Computed values

At the r2SCAN+SOC level, GaTi₂N MAX phase shows a density of states within about 0.2 eV of the Fermi level of 0.400 states/eV per atom. At the PET-OMAD-S (machine-learned potential) level, Mo3CAs in Cmcm shows a lowest optical phonon at the zone centre (negative if imaginary) of 81.98 cm⁻¹. At the PBEsol level, Cs2GaInI6 in P4/mmm shows a density of states within about 0.2 eV of the Fermi level of 0.224 states/eV per atom. At the SevenNet-l3i5 (machine-learned potential) level, PbHSeBr in P63mc shows a volume of 29.5 Å³ per atom. According to MACE-MPA-0 (machine-learned potential), Co₂FeGe in No. 123 ((001) in-plane biaxial strain of -1.6%) has an energy relative to the unstrained cell of 1.640 meV/atom and a mean in-plane stress, positive in tension of -1.228 GPa. According to r2SCAN, ZnCu₂Si₂ in No. 12 ((001) in-plane biaxial strain of +1%) has a longest distance from Cu to its first shell of neighbours of 2.688 Å and a strain normal to the (001) plane of -0.871 %. According to PBEsol+DMFT, PtCuF₆ in No. 2 has a largest lasting moment of a d shell in the paramagnet of 0.958 μB and a largest instantaneous moment of a d shell of 0.988 μB. At the r2SCAN level, MoPdSe4 in P21/c shows a volume of 19.6 Å³ per atom. According to rSCAN, Au₂KPSe₄ in No. 23 (remark: doubtful: it includes the strain energy of another functional's geometry) has an energy of formation of -0.41 eV per atom. At the LAK level, Ga3AlN2As2 in Pm shows a density of states within about 0.2 eV of the Fermi level of 0.097 states/eV per atom. According to MACE-MPA-0 (machine-learned potential), Al₅N₃As₂ in No. 8 has an energy of formation of -0.86 eV per atom. At the PBEsol level, Au₂YbLiP₂ in No. 164 (using the LiYbCu₂P₂ cell parameters) shows a bulk modulus of 179 GPa. According to r2SCAN, GaSc₂YN₄ in No. 47 has a hole mass (harmonic mean over directions) of 0.405 m_e. At the HSE06 level, Ag2CaGe in Fm-3m shows an energy of formation of -0.19 eV per atom. According to HISS, Ru₂FeNb₃Ti₆ in No. 65 (uniaxial [100] strain of -1.5%) has a theoretical band gap of 0.00 eV. According to PBEsol, Ag₂RuO₂F₄ in No. 12 ((010) in-plane biaxial strain of -1%) (remark: doubtful: it relaxed to a cell whose proportions differ from the given one's by over 8%) has an energy relative to the unstrained cell of 0.485 meV/atom and a mean in-plane stress, positive in tension of -0.159 GPa. At the SCAN level, Hf2AlSi2 in Immm shows a density of states within about 0.2 eV of the Fermi level of 0.386 states/eV per atom. At the PET-OMat-S (machine-learned potential) level, VNbIr₂O₈ in No. 47 shows a volume of 11.2 Å³ per atom. At the PET-OMat-S (machine-learned potential) level, Np2Rh2Al in P4/mbm shows an elastic constant C44 of 31.71 GPa, a Poisson's ratio (Hill average) of 0.401, a longitudinal speed of sound in a polycrystal of 3.550 km/s, a transverse speed of sound in a polycrystal of 1.443 km/s and an elastic Debye temperature of 179.7 K. According to r2SCAN, WCuAl in Imma has a volume of 13.3 Å³ per atom. At the r2SCAN+D3(BJ) level, C2N2Te3 in Pnma (+3.6% biaxial strain in the (100) plane, other dimensions held) shows a mean electron mass of 0.68 electron masses. According to LAK, GaInCu₂Pt₄ in No. 139 has an energy of formation of -0.46 eV per atom. According to PBEsol, PbLa₂SrO₆ in No. 148 has an energy of formation of -2.61 eV per atom. According to HSE06, Ta₃NaK₂O₉ in No. 164 ((0001) in-plane biaxial strain of -1.6%) has a volume of 12.3 Å³ per atom.